According to harmonic transition-state theory on optB88-vdW//rev-vdW-DF2, *RuOF4 → *RuOF3 + *F on Ru(0001) predosed with aluminum to 13.8 atoms nm⁻² (1.02 nm² cell) (remark: the same calculation in rev-vdW-DF2 missed its lab check on clean surfaces' barriers; may be too fast, as any rise to the separated fragments isn't counted; further bonds break past the saddle) has a log10 of the reaction probability per collision from the gas (300 °C) of 0.0.

At the harmonic transition-state theory on r2SCAN+rVV10//rev-vdW-DF2 level, the dissociation of adsorbed RhCl3 into adsorbed RhCl2 and Cl on C2H5-precovered Rh(111) (5.0 C2H5 per nm²) (1.01 nm² cell) (remark: the same calculation in rev-vdW-DF2 missed its lab check on clean surfaces' barriers; no saddle, and the path may rise further; the slab's lower magnetic state isn't used; may be too fast, as any rise to the separated fragments isn't counted) shows a log10 of the reaction probability per collision from the gas (300 °C, if the layer doesn't block it) of 0.0.

At the harmonic transition-state theory on r2SCAN+rVV10//rev-vdW-DF2 level, the formation of SiHI2* and H* from SiH2I2* on the Ni/Si-terminated NiSi(111) slab with Cl preadsorbed at an areal density of 6.9 nm⁻² (1.16 nm² cell) (remark: the same calculation in rev-vdW-DF2 missed its lab check on clean surfaces' barriers) shows a log10 of the reaction probability per collision from the gas (300 °C, if the layer doesn't block it) of -7.4.

At the harmonic transition-state theory on RPBE//rev-vdW-DF2 level, the dissociation of adsorbed CH3CH2OH into adsorbed CH2CH2OH and H on CH2CHCH2-precovered Ir(111) (2.9 CH2CHCH2 per nm²) (1.03 nm² cell) (remark: any barrier to entering the layer is left out) shows a log10 of the reaction probability per collision from the gas (300 °C, if the layer doesn't block it) of -21.9.

According to harmonic transition-state theory on r2SCAN+rVV10//rev-vdW-DF2, the reaction N2H4* → NH2NH* + H* on Mo(110) precovered with 12.5 CO per nm² (1.12 nm² cell) (remark: the same calculation in rev-vdW-DF2 missed its lab check on clean surfaces' barriers; any barrier to entering the layer is left out) has a log10 of the reaction probability per collision from the gas (300 °C, if the layer doesn't block it) of 0.0.